Relaxed structures from a DFT study of interstitial O near the interface of SiO2 on 4H-SiC(11-20)

They can include metastable forms and reference structures, such as a clean host or a free molecule. Learned potentials proposed many of the starting structures, and made any amorphous part.

A periodic cell (C80H4O58Si106, charge -1, net moment 1 μB), relaxed in r2SCAN:
248
Lattice="10.6618 0 0 0 10.0772 0 0.455 0.5969 26.1351" pbc="T T T"
Si 6.481 7.607 0.427
Si 2.837 0.188 0.636
C 2.836 2.101 0.6
C 8.094 2.132 0.561
C 6.426 9.568 0.616
Si 8.142 0.25 0.718
Si 4.6 5.235 0.692
C 4.568 7.124 0.671
C 1.081 9.575 0.745
Si 1.022 2.625 0.767
Si 6.312 2.69 0.816
C 0.882 4.519 0.752
Si 9.842 5.341 0.76
C 10.079 7.187 0.791
Si 1.148 7.621 0.834
C 6.308 4.517 0.873
Si 5.455 0.153 2.146
Si 9.01 2.724 2.143
Si 3.7 2.695 2.196
C 3.667 4.578 2.224
C 7.256 7.076 2.178
Si 3.736 7.729 2.231
Si 9.021 7.739 2.24
C 3.676 9.63 2.208
Si 0.093 0.14 2.262
C 0.118 2.033 2.259
C 5.442 2.03 2.305
C 9.015 4.6 2.276
Si 1.891 5.175 2.257
Si 7.233 5.205 2.297
C 1.982 7.065 2.349
C 8.996 9.636 2.254
Si 2.801 0.174 3.747
C 2.787 2.067 3.748
C 8.126 2.079 3.733
Si 6.377 7.713 3.714
C 6.351 9.603 3.722
Si 8.114 0.182 3.765
Si 1.009 2.68 3.789
Si 6.342 2.684 3.795
C 1.008 4.566 3.805
C 6.336 4.57 3.826
Si 4.566 5.206 3.767
Si 9.899 5.211 3.797
C 4.603 7.103 3.775
C 9.911 7.11 3.797
Si 1.029 7.717 3.812
C 1.026 9.607 3.781
Si 0.127 0.167 5.314
Si 5.462 0.159 5.276
C 0.123 2.059 5.328
C 5.458 2.054 5.331
Si 3.682 2.684 5.293
Si 9.009 2.691 5.291
C 3.681 4.574 5.317
C 9.011 4.577 5.333
Si 1.908 5.202 5.327
Si 7.233 5.209 5.33
C 1.919 7.097 5.343
C 7.246 7.103 5.299
Si 3.698 7.723 5.298
Si 9.017 7.729 5.315
C 3.684 9.613 5.297
C 9.009 9.621 5.313
Si 2.797 0.166 6.835
Si 8.124 0.17 6.843
C 2.791 2.061 6.84
C 8.122 2.064 6.846
Si 4.575 5.205 6.848
C 4.581 7.1 6.844
Si 6.357 7.725 6.83
C 6.348 9.613 6.835
Si 1.014 2.686 6.86
Si 6.344 2.685 6.858
C 1.018 4.574 6.87
C 6.349 4.574 6.872
Si 9.904 5.207 6.856
C 9.91 7.104 6.86
Si 1.025 7.724 6.862
C 1.018 9.614 6.858
C 5.456 2.061 8.403
C 10.785 2.064 8.411
Si 3.678 2.684 8.376
Si 9.009 2.689 8.385
C 3.687 4.573 8.394
C 9.018 4.577 8.396
Si 1.912 5.205 8.4
Si 7.242 5.207 8.395
C 1.917 7.102 8.401
C 7.247 7.102 8.38
Si 3.694 7.723 8.373
Si 9.022 7.728 8.387
C 3.682 9.612 8.382
C 9.011 9.617 8.389
Si 5.459 10.243 8.375
Si 10.788 10.247 8.392
C 2.785 2.057 9.912
C 8.118 2.064 9.931
Si 6.341 2.686 9.941
C 1.027 4.576 9.947
C 6.358 4.575 9.941
Si 4.582 5.202 9.926
Si 9.914 5.208 9.923
C 4.589 7.097 9.905
C 9.92 7.103 9.927
Si 1.03 7.728 9.932
Si 6.364 7.726 9.912
C 1.011 9.62 9.939
C 6.344 9.616 9.924
Si 2.79 10.241 9.919
Si 8.121 10.246 9.921
Si 1.011 2.689 9.951
Si 3.666 2.679 11.44
C 7.278 7.104 11.447
Si 3.704 7.712 11.433
C 5.442 2.066 11.49
C 10.771 2.08 11.52
Si 9.001 2.691 11.466
C 3.695 4.562 11.468
C 9.033 4.579 11.462
Si 1.928 5.209 11.48
Si 7.255 5.207 11.467
C 1.928 7.103 11.466
Si 9.049 7.735 11.462
C 3.676 9.602 11.463
C 9.005 9.622 11.462
Si 5.442 10.25 11.459
Si 10.781 10.257 11.479
C 2.734 2.035 12.925
C 4.648 7.036 12.909
C 8.082 2.048 13.001
Si 6.329 2.688 13.044
C 6.377 4.571 13.026
Si 4.596 5.159 13.01
Si 9.949 5.232 12.974
C 9.953 7.114 13.01
Si 1.073 7.743 13.017
Si 6.383 7.739 12.958
C 0.998 9.62 13.019
C 6.304 9.63 12.995
Si 2.765 10.232 12.996
Si 8.083 10.227 12.993
Si 1.016 2.725 13.07
C 1.08 4.622 13.056
Si 3.566 2.594 14.448
Si 8.971 2.733 14.447
Si 3.859 7.68 14.409
C 9.036 4.613 14.484
Si 7.285 5.301 14.502
C 2.075 7.206 14.54
C 7.262 7.162 14.508
Si 9.021 7.703 14.534
C 3.72 9.521 14.489
C 8.987 9.559 14.476
Si 10.696 10.218 14.521
C 5.354 2.039 14.574
C 10.715 2.037 14.597
C 3.724 4.498 14.598
Si 1.991 5.326 14.607
Si 5.448 10.221 14.588
H 8.496 9.934 15.381
H 2.868 2.082 15.643
O 4.763 7.264 15.746
O 0.959 5.052 15.835
O 3.059 9.477 15.817
O 6.2 9.467 15.845
O 5.467 2.692 15.889
O 6.437 5.005 15.867
Si 10.013 5.314 15.922
O 9.703 6.925 15.859
O 0.56 9.466 15.873
O 8.437 2.344 15.966
O 0.324 2.429 16.008
Si 4.988 4.285 16
Si 6.301 7.82 15.986
Si 1.782 8.404 15.97
Si 9.665 2.807 16.953
O 9.591 4.428 17.225
O 4.358 4.622 17.433
O 6.962 7.489 17.434
O 1.655 7.597 17.352
O 9.644 2.068 18.35
Si 7.192 8.129 18.927
Si 4.563 4.305 18.999
Si 1.747 7.821 18.95
O 8.634 8.884 18.975
O 5.885 9.069 19.132
O 3.325 8.086 19.181
O 3.97 2.86 19.314
O 6.134 4.317 19.35
O 0.651 8.955 19.332
O 3.768 10.473 19.613
Si 4.434 9.048 19.845
Si 9.309 2.127 19.931
O 3.782 5.382 19.884
O 1.426 6.51 19.852
Si 9.86 9.226 20.01
O 7.761 2.458 20.191
O 7.223 7.09 20.152
Si 3.31 1.76 20.266
O 1.713 1.976 20.261
O 9.698 0.679 20.475
O 10.184 3.236 20.709
Si 6.871 3.713 20.666
Si 2.498 5.729 20.8
Si 1.001 2.994 21.3
O 7.746 4.876 21.335
O 1.786 4.403 21.365
O 9.787 8.412 21.385
O 4.611 8.659 21.394
Si 7.217 6.374 21.613
O 5.773 3.285 21.745
O 3.721 1.789 21.823
O 3.053 6.62 22.03
O 5.697 6.403 22.179
Si 4.438 7.398 22.4
Si 5.013 2.221 22.681
O 8.207 6.994 22.716
O 0.994 2.331 22.78
Si 9.06 8.363 22.833
O 5.946 0.951 22.944
O 8.015 9.568 23.097
Si 7.227 0.656 23.895
O 8.168 1.977 23.891
O 4.377 7.975 23.888
O 10.214 8.376 23.965
O 4.553 2.891 24.06
O 10.066 3.793 24.139
Si 0.878 3.135 24.178
O 2.247 4.019 24.329
O 7.555 4.387 24.435
Si 8.671 3.228 24.784
Si 3.656 3.679 25.134
O 6.704 6.944 25.177
O 6.507 10.5 25.348
Si 3.992 8.36 25.398
O 4.315 5.108 25.53
Si 7.596 5.655 25.456
Si 9.886 8.84 25.503
O 3.873 10.008 25.5
O 0.828 2.403 25.623
O 9.483 10.458 25.573
O 9.223 5.737 25.691
O 2.493 7.739 25.685
O 8.353 8.362 25.715
O 1.046 9.837 25.657
H 5.997 2.803 25.805
H 1.867 5.506 26.015

A periodic cell (C80H4O58Si106), relaxed in r2SCAN:
248
Lattice="10.6618 0 0 0 10.0772 0 0.455 0.5969 26.1351" pbc="T T T"
O 0.828 9.046 0.016
Si 4.824 5.333 0.261
Si 2.961 0.318 0.649
C 8.164 2.067 0.578
C 2.897 2.176 0.604
C 4.624 7.196 0.586
Si 1.052 7.444 0.614
C 0.853 4.509 0.702
Si 9.771 5.238 0.716
C 9.947 7.082 0.745
Si 6.405 7.782 0.735
C 6.465 9.643 0.698
Si 8.212 0.205 0.763
Si 1.059 2.636 0.778
Si 6.362 2.678 0.825
C 6.397 4.502 0.848
C 1.15 9.936 0.873
Si 5.479 0.222 2.217
Si 9.019 2.735 2.176
Si 3.741 2.812 2.193
C 3.7 4.66 2.165
Si 1.93 5.201 2.202
C 1.921 7.147 2.205
Si 3.724 7.744 2.176
C 3.71 9.66 2.205
C 0.137 2.118 2.295
C 5.468 2.08 2.322
C 8.997 4.602 2.273
Si 7.226 5.218 2.299
C 7.262 7.121 2.268
Si 9.049 7.743 2.287
C 9.044 9.643 2.299
Si 0.09 0.266 2.382
C 2.816 2.118 3.737
C 8.141 2.099 3.75
Si 4.556 5.242 3.721
C 4.585 7.147 3.744
Si 2.83 0.228 3.759
Si 8.129 0.208 3.807
Si 1.046 2.747 3.811
Si 6.359 2.728 3.817
C 1.031 4.625 3.779
C 6.339 4.612 3.825
Si 9.917 5.229 3.789
C 9.93 7.128 3.801
Si 1.041 7.752 3.771
Si 6.365 7.752 3.785
C 1.058 9.646 3.806
C 6.367 9.639 3.759
Si 0.148 0.207 5.346
Si 5.476 0.205 5.311
C 0.146 2.101 5.332
C 5.474 2.095 5.342
Si 3.698 2.731 5.299
Si 9.028 2.724 5.308
C 3.696 4.618 5.305
C 9.022 4.61 5.324
Si 1.926 5.244 5.316
Si 7.239 5.241 5.337
C 1.927 7.14 5.308
C 7.253 7.137 5.325
Si 3.703 7.763 5.291
Si 9.029 7.759 5.332
C 3.701 9.655 5.3
C 9.031 9.651 5.332
Si 2.812 0.206 6.847
C 2.807 2.1 6.84
Si 4.584 5.241 6.844
C 4.588 7.138 6.833
Si 8.138 0.204 6.865
C 8.138 2.098 6.853
Si 1.032 2.726 6.871
Si 6.359 2.722 6.874
C 1.033 4.614 6.859
C 6.361 4.609 6.874
Si 9.917 5.239 6.859
C 9.922 7.135 6.86
Si 1.038 7.758 6.854
Si 6.365 7.76 6.855
C 1.036 9.648 6.868
C 6.363 9.648 6.851
Si 5.471 0.201 8.393
Si 10.802 0.204 8.407
C 5.469 2.095 8.41
C 10.8 2.099 8.413
Si 3.692 2.72 8.384
Si 9.023 2.722 8.398
C 3.699 4.608 8.39
C 9.03 4.61 8.395
Si 1.924 5.239 8.399
Si 7.253 5.24 8.403
C 1.927 7.135 8.389
C 7.258 7.135 8.39
Si 3.703 7.757 8.374
Si 9.034 7.759 8.397
C 3.695 9.646 8.385
C 9.026 9.649 8.399
C 2.797 2.089 9.912
C 8.129 2.096 9.937
C 1.038 4.608 9.944
C 6.368 4.606 9.943
Si 4.591 5.234 9.929
Si 9.925 5.239 9.929
C 4.598 7.128 9.902
C 9.931 7.134 9.929
Si 1.04 7.759 9.932
Si 6.373 7.758 9.923
C 6.355 9.647 9.932
C 1.023 9.651 9.944
Si 2.801 10.273 9.927
Si 8.132 10.277 9.935
Si 1.024 2.721 9.959
Si 6.353 2.718 9.952
Si 3.677 2.708 11.446
C 7.287 7.133 11.45
Si 3.711 7.741 11.434
C 5.453 2.095 11.495
C 10.782 2.109 11.521
Si 9.011 2.72 11.476
C 3.704 4.591 11.467
C 9.042 4.608 11.464
Si 1.937 5.238 11.482
Si 7.264 5.236 11.474
C 1.936 7.132 11.462
Si 9.058 7.763 11.469
C 3.686 9.632 11.466
C 9.015 9.65 11.469
Si 5.451 10.28 11.47
Si 10.79 10.287 11.487
C 2.743 2.062 12.925
C 4.655 7.063 12.906
C 8.093 2.075 13.01
C 6.385 4.598 13.03
Si 4.604 5.186 13.012
Si 9.955 5.258 12.982
C 9.96 7.14 13.013
Si 1.079 7.77 13.017
Si 6.39 7.766 12.96
C 1.005 9.646 13.022
C 6.312 9.657 13.002
Si 2.771 10.259 13.003
Si 8.091 10.255 13.003
Si 6.339 2.715 13.053
Si 1.026 2.752 13.073
C 1.087 4.649 13.056
Si 3.861 7.705 14.405
Si 3.574 2.619 14.451
Si 8.982 2.756 14.461
C 9.041 4.636 14.493
Si 7.289 5.325 14.51
C 2.079 7.23 14.535
C 7.268 7.184 14.504
Si 9.027 7.728 14.54
C 3.725 9.546 14.496
C 8.994 9.584 14.483
Si 10.704 10.243 14.527
C 5.362 2.065 14.58
C 10.728 2.063 14.6
C 3.729 4.523 14.596
Si 1.997 5.351 14.606
Si 5.453 10.246 14.595
H 8.503 9.96 15.389
H 2.875 2.105 15.644
O 4.762 7.281 15.74
O 0.966 5.078 15.834
O 3.064 9.491 15.825
O 6.204 9.485 15.848
O 5.471 2.719 15.895
O 6.432 5.033 15.873
Si 10.021 5.337 15.93
O 9.706 6.948 15.865
O 0.567 9.489 15.879
O 8.461 2.363 15.985
O 0.35 2.453 16.009
Si 4.983 4.311 16.002
Si 6.3 7.837 15.971
Si 1.784 8.422 15.969
Si 9.698 2.826 16.962
O 9.612 4.447 17.236
O 1.639 7.597 17.34
O 4.327 4.63 17.433
O 6.959 7.485 17.413
O 9.711 2.082 18.362
Si 1.734 7.754 18.942
Si 7.164 8.124 18.898
Si 4.536 4.251 18.983
O 8.614 8.862 18.977
O 5.856 9.069 19.094
O 3.321 7.988 19.177
O 4.007 2.77 19.264
O 6.111 4.276 19.314
O 0.642 8.88 19.371
O 3.66 10.399 19.579
O 1.404 6.427 19.822
Si 4.402 9.009 19.798
Si 9.325 2.089 19.927
O 3.736 5.259 19.933
Si 9.843 9.18 20.007
O 7.764 2.406 20.14
O 7.174 7.071 20.113
Si 3.304 1.715 20.235
O 1.718 1.998 20.249
O 9.706 0.634 20.468
Si 6.864 3.653 20.606
O 10.159 3.173 20.785
Si 2.454 5.678 20.818
Si 0.994 2.951 21.332
O 7.717 4.834 21.271
O 9.723 8.368 21.394
O 4.607 8.653 21.352
O 1.731 4.383 21.456
Si 7.121 6.305 21.538
O 5.796 3.222 21.716
O 3.745 1.734 21.793
O 2.993 6.637 22.013
O 5.597 6.338 22.078
Si 4.399 7.392 22.345
Si 5.015 2.201 22.665
O 8.077 6.901 22.689
O 1.026 2.195 22.784
Si 8.939 8.251 22.787
O 5.944 0.946 23.015
O 7.911 9.442 23.145
O 4.393 8.055 23.813
Si 7.205 0.578 23.942
O 8.309 1.758 23.979
O 4.562 2.897 24.04
O 9.997 8.133 24.016
Si 0.925 2.962 24.195
O 10.138 3.642 24.209
O 2.222 3.914 24.334
O 7.626 4.158 24.399
Si 8.745 3.067 24.816
O 6.243 6.283 24.904
Si 3.656 3.682 25.108
Si 7.569 5.492 25.333
Si 3.997 8.407 25.32
O 6.503 10.465 25.427
O 4.144 5.152 25.487
Si 9.474 8.47 25.505
O 3.79 10.042 25.503
O 9.207 5.685 25.572
O 2.537 7.637 25.56
O 0.909 2.237 25.685
O 7.911 8.009 25.654
O 9.428 10.1 25.668
H 6.035 2.778 25.824
H 1.82 5.467 25.943

A periodic cell (C80H4O58Si106, charge +1, net moment 1 μB), relaxed in r2SCAN:
248
Lattice="10.6618 0 0 0 10.0772 0 0.455 0.5969 26.1351" pbc="T T T"
C 8.133 2.116 0.53
C 2.816 2.065 0.612
C 4.537 7.1 0.635
Si 6.391 7.617 0.59
C 6.519 9.522 0.556
Si 2.84 0.191 0.696
Si 8.246 0.225 0.681
Si 1.019 2.618 0.745
C 0.921 4.52 0.747
Si 4.572 5.194 0.713
Si 6.342 2.703 0.778
C 6.327 4.569 0.824
Si 9.912 5.337 0.804
C 10.053 7.224 0.791
Si 1.105 7.757 0.848
O 1.177 9.552 1.003
Si 5.507 0.149 2.148
Si 9.032 2.718 2.147
C 0.15 2.03 2.25
Si 3.71 2.68 2.208
C 3.677 4.569 2.233
C 7.273 7.091 2.195
Si 3.727 7.715 2.236
C 3.712 9.62 2.202
C 9.07 9.651 2.244
Si 0.156 0.175 2.331
C 5.474 2.035 2.265
C 9.036 4.604 2.278
Si 1.902 5.186 2.261
Si 7.251 5.207 2.305
C 1.956 7.092 2.31
Si 9.039 7.761 2.28
C 8.151 2.083 3.724
C 6.388 9.608 3.714
Si 2.839 0.173 3.777
Si 8.155 0.194 3.777
C 2.814 2.063 3.75
Si 1.038 2.688 3.802
Si 6.365 2.681 3.793
C 1.029 4.573 3.801
C 6.355 4.57 3.812
Si 4.583 5.2 3.784
Si 9.917 5.209 3.819
C 4.61 7.1 3.762
C 9.924 7.112 3.802
Si 1.044 7.716 3.832
Si 6.385 7.722 3.752
C 1.058 9.609 3.804
Si 0.15 0.173 5.345
Si 5.491 0.165 5.292
C 0.146 2.064 5.324
C 5.482 2.057 5.319
Si 3.705 2.685 5.31
Si 9.031 2.694 5.305
C 3.7 4.574 5.318
C 9.028 4.579 5.335
Si 1.927 5.202 5.342
Si 7.251 5.207 5.342
C 1.937 7.097 5.341
C 7.261 7.104 5.301
Si 3.715 7.722 5.314
Si 9.033 7.732 5.337
C 3.715 9.611 5.301
C 9.033 9.625 5.313
C 2.811 2.062 6.839
C 8.142 2.066 6.842
C 4.597 7.1 6.842
Si 6.372 7.726 6.848
C 6.369 9.614 6.834
Si 2.819 0.168 6.853
Si 8.143 0.173 6.858
Si 1.034 2.689 6.874
Si 6.365 2.686 6.867
C 1.036 4.576 6.87
C 6.366 4.575 6.869
Si 4.592 5.205 6.864
Si 9.921 5.209 6.873
C 9.926 7.105 6.861
Si 1.042 7.725 6.877
C 1.04 9.615 6.864
C 5.474 2.063 8.398
C 10.803 2.066 8.409
Si 3.696 2.685 8.389
Si 9.027 2.69 8.397
C 3.702 4.574 8.394
C 9.034 4.578 8.398
Si 1.928 5.207 8.413
Si 7.258 5.208 8.406
C 1.932 7.102 8.401
C 7.262 7.103 8.381
Si 3.708 7.724 8.385
Si 9.037 7.729 8.402
C 3.701 9.612 8.384
C 9.029 9.618 8.39
Si 5.476 10.245 8.388
Si 10.806 10.249 8.409
C 2.8 2.058 9.91
C 8.133 2.065 9.93
Si 6.357 2.687 9.95
C 1.041 4.577 9.948
C 6.371 4.576 9.94
Si 4.596 5.204 9.937
Si 9.928 5.209 9.935
C 4.602 7.097 9.904
C 9.934 7.104 9.929
Si 1.043 7.73 9.942
Si 6.377 7.728 9.923
C 1.026 9.621 9.942
C 6.359 9.617 9.924
Si 2.804 10.242 9.93
Si 8.136 10.247 9.932
Si 1.027 2.69 9.962
Si 3.68 2.68 11.447
C 7.29 7.105 11.447
Si 3.714 7.713 11.438
C 5.456 2.067 11.489
C 10.784 2.081 11.519
Si 9.014 2.692 11.474
C 3.706 4.562 11.467
C 9.044 4.579 11.464
Si 1.94 5.21 11.489
Si 7.267 5.207 11.476
C 1.939 7.104 11.466
Si 9.06 7.736 11.472
C 3.689 9.603 11.463
C 9.018 9.622 11.464
Si 5.454 10.252 11.467
Si 10.793 10.258 11.489
C 2.745 2.035 12.923
C 4.658 7.036 12.906
C 8.094 2.048 13.001
C 6.387 4.571 13.028
Si 4.606 5.16 13.014
Si 9.959 5.232 12.984
C 9.962 7.114 13.014
Si 1.081 7.744 13.022
Si 6.392 7.739 12.961
C 1.008 9.62 13.021
C 6.315 9.631 12.997
Si 2.774 10.233 13.002
Si 8.093 10.228 13
Si 1.028 2.726 13.076
Si 6.34 2.689 13.051
C 1.089 4.622 13.059
Si 3.863 7.68 14.405
Si 3.574 2.594 14.451
Si 8.981 2.732 14.451
C 9.044 4.611 14.49
Si 7.293 5.3 14.51
C 2.081 7.206 14.539
C 7.27 7.159 14.506
Si 9.029 7.702 14.542
C 3.729 9.522 14.49
C 8.996 9.558 14.48
Si 10.705 10.218 14.526
C 5.363 2.041 14.579
C 10.726 2.036 14.599
C 3.73 4.499 14.595
Si 1.998 5.326 14.612
Si 5.456 10.223 14.593
H 8.503 9.936 15.384
H 2.871 2.082 15.642
O 4.763 7.258 15.74
O 0.967 5.052 15.839
O 3.067 9.476 15.817
O 6.206 9.463 15.845
O 5.468 2.697 15.894
O 6.437 5.008 15.872
Si 10.022 5.31 15.931
O 9.707 6.921 15.867
O 0.568 9.466 15.878
O 8.447 2.338 15.968
O 0.337 2.426 16.01
Si 4.987 4.291 15.997
Si 6.298 7.816 15.971
Si 1.79 8.406 15.967
Si 9.677 2.798 16.952
O 9.604 4.418 17.235
O 1.664 7.596 17.349
O 4.331 4.633 17.423
O 6.942 7.475 17.424
O 9.653 2.044 18.348
Si 1.704 7.805 18.944
Si 7.128 8.114 18.907
Si 4.518 4.299 18.981
O 8.57 8.855 19.02
O 5.832 9.063 19.118
O 3.275 8.06 19.238
O 3.935 2.848 19.298
O 6.09 4.299 19.337
O 0.587 8.923 19.313
O 3.726 10.459 19.632
O 1.369 6.488 19.838
Si 4.395 9.035 19.849
Si 9.284 2.097 19.913
O 3.74 5.357 19.902
Si 9.819 9.205 20.008
O 7.102 7.05 20.118
Si 3.262 1.757 20.243
O 1.668 1.991 20.245
O 7.727 2.417 20.16
O 9.665 0.654 20.491
Si 6.842 3.674 20.622
O 10.124 3.216 20.724
Si 2.443 5.725 20.787
Si 0.953 3.003 21.281
O 7.7 4.843 21.312
O 1.728 4.412 21.389
O 9.759 8.394 21.41
O 4.625 8.639 21.405
Si 7.1 6.316 21.551
O 5.766 3.253 21.736
O 3.669 1.799 21.814
O 2.98 6.631 22.031
O 5.601 6.319 22.183
C 1.795 9.527 22.291
Si 4.385 7.369 22.375
Si 4.974 2.211 22.646
O 8.037 6.989 22.673
O 0.967 2.326 22.766
Si 8.948 8.3 22.787
O 5.901 0.93 22.938
O 8.012 9.567 23.152
O 1.665 9.691 23.398
Si 7.187 0.671 23.865
O 8.131 1.989 23.93
O 4.364 7.941 23.897
O 9.972 8.114 24.041
O 4.552 2.859 24.058
Si 0.877 3.106 24.165
O 10.078 3.794 24.151
O 2.24 3.995 24.348
O 7.606 4.496 24.435
Si 8.669 3.265 24.764
Si 3.652 3.64 25.122
O 7.229 7.296 25.331
O 6.516 10.447 25.337
Si 3.949 8.397 25.37
O 4.315 5.071 25.54
Si 7.71 5.735 25.487
Si 9.571 8.603 25.531
O 3.794 10.046 25.528
O 0.838 2.347 25.612
O 2.38 7.96 25.647
O 9.615 10.252 25.594
H 6.038 2.839 25.749
O 9.324 5.754 25.709
H 1.886 5.516 26.002

A periodic cell (C80H4O58Si106, charge -1, net moment 1 μB), relaxed in r2SCAN:
248
Lattice="10.6618 0 0 0 10.0772 0 0.455 0.5969 26.1351" pbc="T T T"
C 8.089 2.151 0.535
C 6.476 9.511 0.537
Si 2.835 0.148 0.641
C 2.838 2.066 0.593
Si 6.353 7.619 0.646
Si 8.152 0.257 0.651
C 4.551 7.08 0.677
C 1.107 9.507 0.734
Si 1.038 2.605 0.794
Si 6.325 2.734 0.79
C 0.953 4.478 0.819
C 6.334 4.596 0.842
Si 4.577 5.197 0.751
Si 9.932 5.233 0.896
C 10.093 7.095 0.904
Si 1.187 7.652 0.888
Si 5.481 0.125 2.143
Si 0.134 0.15 2.208
Si 3.705 2.656 2.202
Si 9.015 2.697 2.167
C 7.273 7.09 2.217
C 3.703 9.603 2.197
C 9.02 9.638 2.178
C 0.121 2.028 2.271
C 5.469 2.019 2.266
C 3.693 4.54 2.262
C 9.017 4.56 2.342
Si 1.922 5.146 2.314
Si 7.25 5.205 2.335
Si 3.731 7.706 2.268
Si 9.042 7.745 2.305
C 1.987 7.023 2.38
Si 2.813 0.151 3.746
C 2.799 2.042 3.749
C 8.135 2.053 3.735
C 1.035 9.589 3.749
C 6.366 9.596 3.718
Si 8.133 0.167 3.75
Si 1.017 2.659 3.805
Si 6.356 2.661 3.797
C 1.021 4.542 3.838
C 6.353 4.553 3.833
Si 4.584 5.184 3.803
C 4.613 7.082 3.789
C 9.917 7.088 3.83
Si 1.036 7.703 3.84
Si 6.379 7.716 3.765
Si 9.913 5.188 3.851
Si 0.139 0.14 5.306
Si 5.475 0.152 5.287
C 0.133 2.036 5.334
C 5.467 2.043 5.324
Si 3.691 2.666 5.303
Si 9.019 2.669 5.308
C 3.693 4.555 5.332
C 7.252 7.088 5.318
Si 3.701 7.709 5.32
Si 9.027 7.718 5.346
C 3.694 9.598 5.296
C 9.02 9.604 5.295
C 9.019 4.556 5.361
Si 1.92 5.188 5.357
Si 7.245 5.191 5.354
C 1.926 7.081 5.358
C 2.799 2.046 6.842
C 8.128 2.047 6.849
C 6.354 9.6 6.833
Si 2.803 10.23 6.845
Si 8.129 10.231 6.837
Si 1.022 2.67 6.872
Si 6.352 2.67 6.864
C 1.028 4.559 6.885
C 6.354 4.559 6.882
Si 4.581 5.192 6.867
Si 9.914 5.192 6.882
C 4.584 7.086 6.851
C 9.913 7.088 6.877
Si 1.027 7.714 6.874
Si 6.358 7.715 6.854
C 1.024 9.6 6.852
C 5.461 2.046 8.403
C 10.79 2.051 8.414
Si 3.683 2.671 8.385
Si 9.016 2.675 8.393
C 3.692 4.56 8.403
C 9.024 4.563 8.409
Si 1.918 5.194 8.414
Si 7.249 5.197 8.409
C 1.917 7.09 8.408
C 7.249 7.09 8.389
Si 3.695 7.715 8.384
Si 9.022 7.717 8.401
C 3.686 9.6 8.385
C 9.016 9.606 8.387
Si 5.461 10.226 8.38
Si 10.795 10.237 8.396
C 2.788 2.045 9.915
C 8.12 2.054 9.934
Si 6.344 2.676 9.946
C 6.362 4.564 9.946
Si 4.586 5.192 9.934
Si 9.916 5.2 9.934
C 4.588 7.085 9.909
C 9.92 7.093 9.934
Si 1.031 7.72 9.939
Si 6.361 7.719 9.916
C 1.014 9.61 9.938
C 6.345 9.607 9.928
Si 2.791 10.228 9.92
Si 8.124 10.236 9.925
Si 1.015 2.678 9.956
C 1.029 4.565 9.955
Si 3.669 2.671 11.442
C 7.276 7.096 11.449
Si 3.699 7.706 11.431
C 5.444 2.058 11.493
C 10.772 2.07 11.521
Si 9.002 2.682 11.47
C 3.696 4.553 11.47
C 9.034 4.57 11.468
Si 1.93 5.202 11.486
Si 7.257 5.199 11.47
C 1.925 7.095 11.469
Si 9.046 7.73 11.467
C 3.676 9.595 11.468
C 9.005 9.614 11.466
Si 5.442 10.244 11.466
Si 10.78 10.248 11.477
C 2.734 2.029 12.926
C 4.647 7.03 12.904
C 8.081 2.041 13.005
Si 6.327 2.681 13.048
C 6.376 4.564 13.029
Si 4.595 5.154 13.008
Si 9.95 5.225 12.976
C 9.948 7.108 13.014
Si 1.067 7.74 13.013
Si 6.383 7.734 12.956
C 0.996 9.615 13.02
C 6.306 9.623 13
Si 2.764 10.227 12.999
Si 8.083 10.219 12.996
Si 1.016 2.719 13.069
C 1.08 4.615 13.06
Si 3.563 2.59 14.448
Si 8.971 2.729 14.445
Si 3.85 7.677 14.394
C 9.037 4.611 14.487
Si 7.286 5.296 14.501
C 2.069 7.202 14.533
C 7.256 7.155 14.509
Si 9.014 7.703 14.533
C 3.717 9.518 14.49
C 8.986 9.557 14.483
Si 10.697 10.213 14.522
C 5.351 2.035 14.578
C 10.715 2.033 14.597
C 3.722 4.494 14.595
Si 1.99 5.322 14.601
Si 5.444 10.217 14.585
H 8.496 9.932 15.389
H 2.864 2.084 15.645
O 4.744 7.248 15.732
O 0.959 5.06 15.835
O 3.062 9.464 15.825
O 6.188 9.457 15.847
O 5.459 2.693 15.898
O 6.439 5 15.868
Si 10.014 5.323 15.916
O 9.696 6.931 15.865
O 0.562 9.461 15.879
O 8.441 2.349 15.973
O 0.331 2.435 16.007
Si 4.985 4.289 15.989
Si 6.276 7.808 15.967
Si 1.782 8.397 15.959
Si 9.674 2.826 16.941
O 9.594 4.444 17.226
O 1.662 7.581 17.343
O 4.354 4.657 17.419
O 6.88 7.469 17.439
O 9.671 2.109 18.352
O 8.546 9.012 18.787
Si 1.707 7.868 18.927
Si 7.131 8.2 18.872
Si 4.538 4.352 18.982
O 5.819 9.128 19.115
O 3.281 8.123 19.205
O 0.599 9.029 19.213
O 4.045 2.859 19.273
O 6.092 4.463 19.393
O 3.679 10.502 19.681
Si 9.781 9.308 19.815
Si 9.281 2.188 19.913
O 3.661 5.364 19.857
O 1.362 6.607 19.895
Si 4.387 9.092 19.858
O 7.736 2.563 20.135
O 7.225 7.216 20.147
Si 3.291 1.844 20.246
O 1.703 2.118 20.224
O 9.634 0.714 20.431
Si 6.873 3.818 20.66
O 10.138 3.259 20.755
Si 2.432 5.785 20.809
O 9.589 8.395 21.111
Si 0.97 3.059 21.319
O 7.779 4.975 21.316
O 1.684 4.502 21.427
O 4.6 8.694 21.408
Si 7.246 6.471 21.591
O 3.682 1.953 21.803
O 5.818 3.361 21.772
O 3.063 6.646 22.029
O 5.727 6.449 22.168
Si 4.447 7.417 22.391
Si 8.998 8.553 22.596
Si 4.987 2.318 22.664
O 8.21 7.136 22.717
O 1.004 2.354 22.786
O 5.831 0.989 22.941
O 7.924 9.694 22.98
O 10.313 8.902 23.477
Si 7.149 0.747 23.85
O 7.961 2.157 23.85
O 4.428 7.92 23.916
O 4.55 2.973 24.055
O 10.032 3.794 24.063
Si 0.855 3.17 24.181
O 2.226 4.047 24.353
O 7.604 4.628 24.434
Si 8.617 3.343 24.744
Si 10.356 9.421 24.994
Si 3.634 3.693 25.153
O 6.501 10.46 25.311
O 9.251 10.547 25.318
O 7.354 7.386 25.426
Si 3.973 8.347 25.396
O 1.109 10.036 25.445
Si 7.772 5.811 25.546
O 3.902 9.986 25.496
O 0.764 2.473 25.641
O 4.305 5.119 25.565
O 2.472 7.74 25.689
H 6.018 2.897 25.752
O 9.377 5.646 25.777
O 9.891 8.136 25.838
H 1.886 5.511 26.074
